{"formula": "NaMoO2(PO4)", "sg": "P21/c", "xc": "r2SCAN", "calculated E_g (direct) [eV]": 3.04}